Computed values

Formula & Space group & Case & Functional & Remark & Mean electron effective mass [m_e] \\
\hline
Be1 Cd2 Se1 Te2 & Imm2 & - & mBJ & - & 0.18 \\
KTlBa2Br6 & R3 & - & SCAN & - & 1.18 \\
MgZnZr2P4O16 & C2/m & - & DFT-r2SCAN & - & 1.79 \\
Mg1 Na2 S4 Sn1 & I-42m & - & TASK & doubtful & 1.24 \\
RbKPb2P2 & P3m1 & on the lattice of RbKPb2As2 & r2SCAN+SOC & - & 0.55 \\
Br1 H3 Pb1 & Cmc2_1 & - & rVV10 & - & 0.30 \\
La1 N4 Rb2 Re1 & I-4 & on the lattice of K2LaReN4 & TM & - & 0.69 \\
BaSiO3 & R-3m & +0.75% biaxial strain in the (0001) plane & SCAN & - & 0.41 \\